- wurtzite zinc monoxide (P6₃mc, no. 186), indium substitutional on zinc (In(Zn)), charge +1, no free-carrier scattering, 1e20 defects/cm³: HSE06 (partly with r²SCAN force constants) + T-matrix and Boltzmann transport (remark: the same calculation in r2SCAN missed its lab check on dopants that give free carriers; the defect's scattering is probably a little low; the longest shear waves are probably too slow) mode-averaged phonon-defect scattering rate at 0.5 THz with only the interatomic force constants (IFCs) perturbed 0.0058 ns⁻¹, mode-averaged phonon-defect scattering rate at 1 THz with only the interatomic force constants (IFCs) perturbed 0.092 ns⁻¹
- zinc-blende GaP (F-43m), Hf on Ga's site, charge +1, no free-carrier scattering, 1e20 defects/cm³: HSE06 (partly with r²SCAN force constants) + T-matrix and Boltzmann transport (remark: the same calculation in r2SCAN missed its lab check on dopants that give free carriers; the defect's scattering is probably a little low; from a small supercell, whose images affect the defect strongly) mode-averaged phonon-defect scattering rate at 0.5 THz with only the interatomic force constants (IFCs) perturbed 0.025 ns⁻¹, mode-averaged phonon-defect scattering rate at 1 THz with only the interatomic force constants (IFCs) perturbed 0.45 ns⁻¹, mode-averaged phonon-defect scattering rate at 1.5 THz with only the interatomic force constants (IFCs) perturbed 3.0 ns⁻¹, mode-averaged phonon-defect scattering rate at 2 THz with only the interatomic force constants (IFCs) perturbed 14 ns⁻¹, mode-averaged phonon-defect scattering rate at 3 THz with only the interatomic force constants (IFCs) perturbed 66 ns⁻¹
- 3C-carborundum (F-43m, no. 216), vanadium substitutional on carbon, charge +3, V relaxed off the site, like an interstitial beside a vacancy, no free-carrier scattering, 1e20 defects/cm³: r²SCAN + T-matrix and Boltzmann transport (remark: this method missed its lab check on dopants that give free carriers; the defect's scattering is probably a little low) mode-averaged phonon-defect scattering rate at 2 THz with only the interatomic force constants (IFCs) perturbed 0.60 ns⁻¹, mode-averaged phonon-defect scattering rate at 3 THz with only the interatomic force constants (IFCs) perturbed 4.4 ns⁻¹, mode-averaged phonon-defect scattering rate at 4 THz with only the interatomic force constants (IFCs) perturbed 30 ns⁻¹, mode-averaged phonon-defect scattering rate at 6 THz with only the interatomic force constants (IFCs) perturbed 160 ns⁻¹, mode-averaged phonon-defect scattering rate at 8 THz with only the interatomic force constants (IFCs) perturbed 190 ns⁻¹, mode-averaged phonon-defect scattering rate at 12 THz with only the interatomic force constants (IFCs) perturbed 220 ns⁻¹
- beta-gallium sesquioxide (C2/m, no. 12), arsenic substitutional on gallium (As(Ga)), octahedral Ga site, neutral, 1e20 defects/cm³: PBEsol (partly with r²SCAN force constants) + T-matrix and Boltzmann transport (remark: the same calculation in r2SCAN missed its lab check) mode-averaged phonon-defect scattering rate at 1.5 THz with only the interatomic force constants (IFCs) perturbed 1.0 ns⁻¹, mode-averaged phonon-defect scattering rate at 2 THz with only the interatomic force constants (IFCs) perturbed 4.6 ns⁻¹, mode-averaged phonon-defect scattering rate at 3 THz with only the interatomic force constants (IFCs) perturbed 36 ns⁻¹, mode-averaged phonon-defect scattering rate at 4 THz with only the interatomic force constants (IFCs) perturbed 48 ns⁻¹, mode-averaged phonon-defect scattering rate at 6 THz with only the interatomic force constants (IFCs) perturbed 39 ns⁻¹
- c-boron monophosphide, hydrogen interstitial (Hᵢ), charge -1, no free-carrier scattering, 1e20 defects/cm³: r²SCAN + T-matrix and Boltzmann transport (remark: this method missed its lab check on dopants that give free carriers) mode-averaged phonon-defect scattering rate at 1.5 THz with only the interatomic force constants (IFCs) perturbed 0.0095 ns⁻¹, mode-averaged phonon-defect scattering rate at 2 THz with only the interatomic force constants (IFCs) perturbed 0.032 ns⁻¹, mode-averaged phonon-defect scattering rate at 3 THz with only the interatomic force constants (IFCs) perturbed 0.20 ns⁻¹, mode-averaged phonon-defect scattering rate at 4 THz with only the interatomic force constants (IFCs) perturbed 1.1 ns⁻¹, mode-averaged phonon-defect scattering rate at 6 THz with only the interatomic force constants (IFCs) perturbed 100 ns⁻¹, mode-averaged phonon-defect scattering rate at 8 THz with only the interatomic force constants (IFCs) perturbed 96 ns⁻¹
- alpha-gallium mononitride, antimony substitutional on gallium (Sb(Ga)), charge +2, no free-carrier scattering, 1e20 defects/cm³: PBEsol (partly with r²SCAN force constants) + T-matrix and Boltzmann transport (remark: the same calculation in r2SCAN missed its lab check on dopants that give free carriers; the defect's scattering is probably a little low) mode-averaged phonon-defect scattering rate at 1 THz with only the interatomic force constants (IFCs) perturbed 0.011 ns⁻¹, mode-averaged phonon-defect scattering rate at 1.5 THz with only the interatomic force constants (IFCs) perturbed 0.065 ns⁻¹, mode-averaged phonon-defect scattering rate at 2 THz with only the interatomic force constants (IFCs) perturbed 0.24 ns⁻¹, mode-averaged phonon-defect scattering rate at 3 THz with only the interatomic force constants (IFCs) perturbed 1.6 ns⁻¹, mode-averaged phonon-defect scattering rate at 4 THz with only the interatomic force constants (IFCs) perturbed 13 ns⁻¹, mode-averaged phonon-defect scattering rate at 6 THz with only the interatomic force constants (IFCs) perturbed 25 ns⁻¹
- ZnInGaO4 (R3m, #160), boron substitutional on zinc, ordered model, charge +1, no free-carrier scattering, 1e20 defects/cm³: HSE06 (partly with r²SCAN force constants) + T-matrix and Boltzmann transport (remark: the same calculation in r2SCAN missed its lab check on dopants that give free carriers; the defect's scattering is probably a little low; the real, disordered material conducts heat much less well) mode-averaged phonon-defect scattering rate at 0.5 THz with only the interatomic force constants (IFCs) perturbed 0.050 ns⁻¹, mode-averaged phonon-defect scattering rate at 1 THz with only the interatomic force constants (IFCs) perturbed 1.1 ns⁻¹, mode-averaged phonon-defect scattering rate at 1.5 THz with only the interatomic force constants (IFCs) perturbed 9.4 ns⁻¹, mode-averaged phonon-defect scattering rate at 2 THz with only the interatomic force constants (IFCs) perturbed 110 ns⁻¹, mode-averaged phonon-defect scattering rate at 3 THz with only the interatomic force constants (IFCs) perturbed 75 ns⁻¹, mode-averaged phonon-defect scattering rate at 4 THz with only the interatomic force constants (IFCs) perturbed 92 ns⁻¹
- c-boron nitride, fluorine interstitial (Fᵢ), charge +1, no free-carrier scattering, 1e20 defects/cm³: HSE06 (partly with r²SCAN force constants) + T-matrix and Boltzmann transport (remark: the same calculation in r2SCAN missed its lab check on dopants that give free carriers; the defect's scattering is probably a little low; from a small supercell, whose images affect the defect strongly) mode-averaged phonon-defect scattering rate at 3 THz with only the interatomic force constants (IFCs) perturbed 0.049 ns⁻¹, mode-averaged phonon-defect scattering rate at 4 THz with only the interatomic force constants (IFCs) perturbed 0.17 ns⁻¹, mode-averaged phonon-defect scattering rate at 6 THz with only the interatomic force constants (IFCs) perturbed 1.2 ns⁻¹, mode-averaged phonon-defect scattering rate at 8 THz with only the interatomic force constants (IFCs) perturbed 8.6 ns⁻¹, mode-averaged phonon-defect scattering rate at 12 THz with only the interatomic force constants (IFCs) perturbed 78 ns⁻¹, mode-averaged phonon-defect scattering rate at 16 THz with only the interatomic force constants (IFCs) perturbed 90 ns⁻¹
- c-diindium trioxide, chlorine substitutional on oxygen (Cl(O)), charge +1, no free-carrier scattering, 1e20 defects/cm³: PBEsol (partly with r²SCAN force constants) + T-matrix and Boltzmann transport (remark: the same calculation in r2SCAN missed its lab check on dopants that give free carriers; the defect's scattering is probably a little low) mode-averaged phonon-defect scattering rate at 0.5 THz with only the interatomic force constants (IFCs) perturbed 0.020 ns⁻¹, mode-averaged phonon-defect scattering rate at 1 THz with only the interatomic force constants (IFCs) perturbed 0.34 ns⁻¹, mode-averaged phonon-defect scattering rate at 1.5 THz with only the interatomic force constants (IFCs) perturbed 2.2 ns⁻¹, mode-averaged phonon-defect scattering rate at 2 THz with only the interatomic force constants (IFCs) perturbed 13 ns⁻¹, mode-averaged phonon-defect scattering rate at 3 THz with only the interatomic force constants (IFCs) perturbed 46 ns⁻¹, mode-averaged phonon-defect scattering rate at 4 THz with only the interatomic force constants (IFCs) perturbed 41 ns⁻¹
- C (Fd-3m), interstitial N, charge +1, no free-carrier scattering, 1e20 defects/cm³: r²SCAN + T-matrix and Boltzmann transport (remark: this method missed its lab check on dopants that give free carriers) mode-averaged phonon-defect scattering rate at 4 THz with only the interatomic force constants (IFCs) perturbed 2.8 ns⁻¹, mode-averaged phonon-defect scattering rate at 6 THz with only the interatomic force constants (IFCs) perturbed 23 ns⁻¹, mode-averaged phonon-defect scattering rate at 8 THz with only the interatomic force constants (IFCs) perturbed 160 ns⁻¹, mode-averaged phonon-defect scattering rate at 12 THz with only the interatomic force constants (IFCs) perturbed 220 ns⁻¹, mode-averaged phonon-defect scattering rate at 16 THz with only the interatomic force constants (IFCs) perturbed 140 ns⁻¹, mode-averaged phonon-defect scattering rate at 24 THz with only the interatomic force constants (IFCs) perturbed 100 ns⁻¹
- wurtzite aluminium nitride (P6₃mc, no. 186), oxygen interstitial (Oᵢ), charge -2, no free-carrier scattering, 1e20 defects/cm³: r²SCAN + T-matrix and Boltzmann transport (remark: this method missed its lab check on dopants that give free carriers; the defect's scattering is probably a little low) mode-averaged phonon-defect scattering rate at 2 THz with only the interatomic force constants (IFCs) perturbed 2.2 ns⁻¹, mode-averaged phonon-defect scattering rate at 3 THz with only the interatomic force constants (IFCs) perturbed 15 ns⁻¹, mode-averaged phonon-defect scattering rate at 4 THz with only the interatomic force constants (IFCs) perturbed 76 ns⁻¹, mode-averaged phonon-defect scattering rate at 6 THz with only the interatomic force constants (IFCs) perturbed 170 ns⁻¹, mode-averaged phonon-defect scattering rate at 8 THz with only the interatomic force constants (IFCs) perturbed 140 ns⁻¹, mode-averaged phonon-defect scattering rate at 12 THz with only the interatomic force constants (IFCs) perturbed 130 ns⁻¹
- zinc blende aluminium arsenide, sulfur substitutional on arsenic (S(As)), charge +1, no free-carrier scattering, 1e20 defects/cm³: HSE06 (partly with r²SCAN force constants) + T-matrix and Boltzmann transport (remark: the same calculation in r2SCAN missed its lab check on dopants that give free carriers; the defect's scattering is probably a little low) mode-averaged phonon-defect scattering rate at 0.5 THz with only the interatomic force constants (IFCs) perturbed 0.00040 ns⁻¹, mode-averaged phonon-defect scattering rate at 1 THz with only the interatomic force constants (IFCs) perturbed 0.0082 ns⁻¹, mode-averaged phonon-defect scattering rate at 1.5 THz with only the interatomic force constants (IFCs) perturbed 0.066 ns⁻¹, mode-averaged phonon-defect scattering rate at 2 THz with only the interatomic force constants (IFCs) perturbed 0.44 ns⁻¹, mode-averaged phonon-defect scattering rate at 3 THz with only the interatomic force constants (IFCs) perturbed 9.6 ns⁻¹, mode-averaged phonon-defect scattering rate at 4 THz with only the interatomic force constants (IFCs) perturbed 9.4 ns⁻¹
- diamond cubic Si (Fd-3m), interstitial V, charge +2, 3 unpaired electrons, no free-carrier scattering, 1e20 defects/cm³: HSE06 (partly with r²SCAN force constants) + T-matrix and Boltzmann transport (remark: the same calculation in r2SCAN missed its lab check on dopants that give free carriers; leaves out scattering by the defect's spin or reorientation) mode-averaged phonon-defect scattering rate at 1 THz with only the interatomic force constants (IFCs) perturbed 0.017 ns⁻¹, mode-averaged phonon-defect scattering rate at 1.5 THz with only the interatomic force constants (IFCs) perturbed 0.095 ns⁻¹, mode-averaged phonon-defect scattering rate at 2 THz with only the interatomic force constants (IFCs) perturbed 0.36 ns⁻¹, mode-averaged phonon-defect scattering rate at 3 THz with only the interatomic force constants (IFCs) perturbed 4.0 ns⁻¹, mode-averaged phonon-defect scattering rate at 4 THz with only the interatomic force constants (IFCs) perturbed 46 ns⁻¹, mode-averaged phonon-defect scattering rate at 6 THz with only the interatomic force constants (IFCs) perturbed 110 ns⁻¹
- B1 magnesium monoxide, cobalt substitutional on magnesium (Co(Mg)), charge +1, no free-carrier scattering, 1e20 defects/cm³: PBEsol (partly with r²SCAN force constants) + T-matrix and Boltzmann transport (remark: the same calculation in r2SCAN missed its lab check on dopants that give free carriers; the defect's scattering is probably a little low) mode-averaged phonon-defect scattering rate at 2 THz with only the interatomic force constants (IFCs) perturbed 0.010 ns⁻¹, mode-averaged phonon-defect scattering rate at 3 THz with only the interatomic force constants (IFCs) perturbed 0.092 ns⁻¹, mode-averaged phonon-defect scattering rate at 4 THz with only the interatomic force constants (IFCs) perturbed 0.62 ns⁻¹, mode-averaged phonon-defect scattering rate at 6 THz with only the interatomic force constants (IFCs) perturbed 12 ns⁻¹, mode-averaged phonon-defect scattering rate at 8 THz with only the interatomic force constants (IFCs) perturbed 60 ns⁻¹, mode-averaged phonon-defect scattering rate at 12 THz with only the interatomic force constants (IFCs) perturbed 89 ns⁻¹
- B3 aluminium antimonide, carbon substitutional on antimony (C(Sb)), charge -1, no free-carrier scattering, 1e20 defects/cm³: PBEsol (partly with r²SCAN force constants) + T-matrix and Boltzmann transport (remark: the same calculation in r2SCAN missed its lab check on dopants that give free carriers; the defect's scattering is probably a little low) mode-averaged phonon-defect scattering rate at 0.5 THz with only the interatomic force constants (IFCs) perturbed 0.029 ns⁻¹, mode-averaged phonon-defect scattering rate at 1 THz with only the interatomic force constants (IFCs) perturbed 0.97 ns⁻¹, mode-averaged phonon-defect scattering rate at 1.5 THz with only the interatomic force constants (IFCs) perturbed 17 ns⁻¹, mode-averaged phonon-defect scattering rate at 2 THz with only the interatomic force constants (IFCs) perturbed 97 ns⁻¹, mode-averaged phonon-defect scattering rate at 3 THz with only the interatomic force constants (IFCs) perturbed 120 ns⁻¹
- corundum (aluminum(III) oxide), fluorine substitutional on oxygen (F(O)), charge +1, no free-carrier scattering, 1e20 defects/cm³: PBEsol (partly with r²SCAN force constants) + T-matrix and Boltzmann transport (remark: the same calculation in r2SCAN missed its lab check on dopants that give free carriers; the defect's scattering is probably a little low) mode-averaged phonon-defect scattering rate at 2 THz with only the interatomic force constants (IFCs) perturbed 0.16 ns⁻¹, mode-averaged phonon-defect scattering rate at 3 THz with only the interatomic force constants (IFCs) perturbed 0.88 ns⁻¹, mode-averaged phonon-defect scattering rate at 4 THz with only the interatomic force constants (IFCs) perturbed 3.0 ns⁻¹, mode-averaged phonon-defect scattering rate at 6 THz with only the interatomic force constants (IFCs) perturbed 21 ns⁻¹, mode-averaged phonon-defect scattering rate at 8 THz with only the interatomic force constants (IFCs) perturbed 44 ns⁻¹, mode-averaged phonon-defect scattering rate at 12 THz with only the interatomic force constants (IFCs) perturbed 82 ns⁻¹
- zinc blende gallium monoarsenide, cadmium substitutional on gallium (Cd(Ga)), charge -1, no free-carrier scattering, 1e20 defects/cm³: HSE06 (partly with r²SCAN force constants) + T-matrix and Boltzmann transport (remark: the same calculation in r2SCAN missed its lab check on dopants that give free carriers; the defect's scattering is probably a little low) mode-averaged phonon-defect scattering rate at 0.5 THz with only the interatomic force constants (IFCs) perturbed 0.012 ns⁻¹, mode-averaged phonon-defect scattering rate at 1 THz with only the interatomic force constants (IFCs) perturbed 0.24 ns⁻¹, mode-averaged phonon-defect scattering rate at 1.5 THz with only the interatomic force constants (IFCs) perturbed 3.5 ns⁻¹, mode-averaged phonon-defect scattering rate at 2 THz with only the interatomic force constants (IFCs) perturbed 66 ns⁻¹, mode-averaged phonon-defect scattering rate at 3 THz with only the interatomic force constants (IFCs) perturbed 32 ns⁻¹, mode-averaged phonon-defect scattering rate at 4 THz with only the interatomic force constants (IFCs) perturbed 0.99 ns⁻¹
- diamond-cubic germanium (Fd-3m, no. 227), carbon at a substitutional site (C(Ge)), neutral, 1e20 defects/cm³: PBEsol (partly with r²SCAN force constants) + T-matrix and Boltzmann transport (remark: the same calculation in r2SCAN missed its lab check; the host's gap nearly or wholly closes in this functional; sensitive to a small gap between the defect's levels) mode-averaged phonon-defect scattering rate at 0.5 THz with only the interatomic force constants (IFCs) perturbed 0.0018 ns⁻¹, mode-averaged phonon-defect scattering rate at 1 THz with only the interatomic force constants (IFCs) perturbed 0.070 ns⁻¹, mode-averaged phonon-defect scattering rate at 1.5 THz with only the interatomic force constants (IFCs) perturbed 1.3 ns⁻¹, mode-averaged phonon-defect scattering rate at 2 THz with only the interatomic force constants (IFCs) perturbed 16 ns⁻¹, mode-averaged phonon-defect scattering rate at 3 THz with only the interatomic force constants (IFCs) perturbed 54 ns⁻¹, mode-averaged phonon-defect scattering rate at 4 THz with only the interatomic force constants (IFCs) perturbed 4.3 ns⁻¹
- zinc-blende InP (F-43m), Ta on In's site, charge +2, no free-carrier scattering, 1e20 defects/cm³: HSE06 (partly with r²SCAN force constants) + T-matrix and Boltzmann transport (remark: the same calculation in r2SCAN missed its lab check on dopants that give free carriers; the defect's scattering is probably a little low; from a small supercell, whose images affect the defect strongly) mode-averaged phonon-defect scattering rate at 0.5 THz with only the interatomic force constants (IFCs) perturbed 0.049 ns⁻¹, mode-averaged phonon-defect scattering rate at 1 THz with only the interatomic force constants (IFCs) perturbed 1.4 ns⁻¹, mode-averaged phonon-defect scattering rate at 1.5 THz with only the interatomic force constants (IFCs) perturbed 17 ns⁻¹, mode-averaged phonon-defect scattering rate at 2 THz with only the interatomic force constants (IFCs) perturbed 52 ns⁻¹, mode-averaged phonon-defect scattering rate at 3 THz with only the interatomic force constants (IFCs) perturbed 72 ns⁻¹
- rutile tin(IV) oxide, hydrogen substitutional on oxygen (H(O)), charge +1, no free-carrier scattering, 1e20 defects/cm³: PBEsol (partly with r²SCAN force constants) + T-matrix and Boltzmann transport (remark: the same calculation in r2SCAN missed its lab check on dopants that give free carriers; the defect's scattering is probably a little low; rough, as a distortion around the defect is nearly unstable) mode-averaged phonon-defect scattering rate at 1.5 THz with only the interatomic force constants (IFCs) perturbed 26 ns⁻¹, mode-averaged phonon-defect scattering rate at 2 THz with only the interatomic force constants (IFCs) perturbed 110 ns⁻¹, mode-averaged phonon-defect scattering rate at 3 THz with only the interatomic force constants (IFCs) perturbed 48 ns⁻¹, mode-averaged phonon-defect scattering rate at 4 THz with only the interatomic force constants (IFCs) perturbed 43 ns⁻¹, mode-averaged phonon-defect scattering rate at 6 THz with only the interatomic force constants (IFCs) perturbed 56 ns⁻¹, mode-averaged phonon-defect scattering rate at 8 THz with only the interatomic force constants (IFCs) perturbed 49 ns⁻¹
- zinc-blende AlP (F-43m), Cl on P's site, charge +2, no free-carrier scattering, 1e20 defects/cm³: PBEsol (partly with r²SCAN force constants) + T-matrix and Boltzmann transport (remark: the same calculation in r2SCAN missed its lab check on dopants that give free carriers; the defect's scattering is probably a little low) mode-averaged phonon-defect scattering rate at 1 THz with only the interatomic force constants (IFCs) perturbed 0.33 ns⁻¹, mode-averaged phonon-defect scattering rate at 1.5 THz with only the interatomic force constants (IFCs) perturbed 2.2 ns⁻¹, mode-averaged phonon-defect scattering rate at 2 THz with only the interatomic force constants (IFCs) perturbed 12 ns⁻¹, mode-averaged phonon-defect scattering rate at 3 THz with only the interatomic force constants (IFCs) perturbed 100 ns⁻¹, mode-averaged phonon-defect scattering rate at 4 THz with only the interatomic force constants (IFCs) perturbed 43 ns⁻¹, mode-averaged phonon-defect scattering rate at 6 THz with only the interatomic force constants (IFCs) perturbed 48 ns⁻¹
- β-trisilicon tetranitride, indium substitutional on silicon (In(Si)), charge -3, In relaxed off the site, like an interstitial beside a vacancy, no free-carrier scattering, 1e20 defects/cm³: r²SCAN + T-matrix and Boltzmann transport (remark: this method missed its lab check on dopants that give free carriers; the defect's scattering is probably a little low; this method makes the pure crystal's conductivity far too high) mode-averaged phonon-defect scattering rate at 2 THz with only the interatomic force constants (IFCs) perturbed 0.91 ns⁻¹, mode-averaged phonon-defect scattering rate at 3 THz with only the interatomic force constants (IFCs) perturbed 15 ns⁻¹, mode-averaged phonon-defect scattering rate at 4 THz with only the interatomic force constants (IFCs) perturbed 24 ns⁻¹, mode-averaged phonon-defect scattering rate at 6 THz with only the interatomic force constants (IFCs) perturbed 160 ns⁻¹, mode-averaged phonon-defect scattering rate at 8 THz with only the interatomic force constants (IFCs) perturbed 200 ns⁻¹, mode-averaged phonon-defect scattering rate at 12 THz with only the interatomic force constants (IFCs) perturbed 210 ns⁻¹
- zinc-blende GaSb (F-43m), In on Ga's site, neutral, 1e20 defects/cm³: PBEsol (partly with r²SCAN force constants) + T-matrix and Boltzmann transport (remark: the same calculation in r2SCAN missed its lab check; the host's gap nearly or wholly closes in this functional) mode-averaged phonon-defect scattering rate at 0.5 THz with only the interatomic force constants (IFCs) perturbed 0.0084 ns⁻¹, mode-averaged phonon-defect scattering rate at 1 THz with only the interatomic force constants (IFCs) perturbed 0.33 ns⁻¹, mode-averaged phonon-defect scattering rate at 1.5 THz with only the interatomic force constants (IFCs) perturbed 16 ns⁻¹, mode-averaged phonon-defect scattering rate at 2 THz with only the interatomic force constants (IFCs) perturbed 8.3 ns⁻¹, mode-averaged phonon-defect scattering rate at 3 THz with only the interatomic force constants (IFCs) perturbed 0.30 ns⁻¹
- zinc blende GeSi, zinc substitutional on silicon (Zn(Si)), ordered model, charge -2, no free-carrier scattering, 1e20 defects/cm³: HSE06 (partly with r²SCAN force constants) + T-matrix and Boltzmann transport (remark: the same calculation in r2SCAN missed its lab check on dopants that give free carriers; the real, disordered material conducts heat much less well) mode-averaged phonon-defect scattering rate at 0.5 THz with only the interatomic force constants (IFCs) perturbed 0.0092 ns⁻¹, mode-averaged phonon-defect scattering rate at 1 THz with only the interatomic force constants (IFCs) perturbed 0.15 ns⁻¹, mode-averaged phonon-defect scattering rate at 1.5 THz with only the interatomic force constants (IFCs) perturbed 0.94 ns⁻¹, mode-averaged phonon-defect scattering rate at 2 THz with only the interatomic force constants (IFCs) perturbed 5.1 ns⁻¹, mode-averaged phonon-defect scattering rate at 3 THz with only the interatomic force constants (IFCs) perturbed 90 ns⁻¹, mode-averaged phonon-defect scattering rate at 4 THz with only the interatomic force constants (IFCs) perturbed 47 ns⁻¹